Task: estimate the DFT-HSE06 result for Pb3CdTeS3 (Pmmm).
Answer: formation energy from the elements -0.46 eV per atom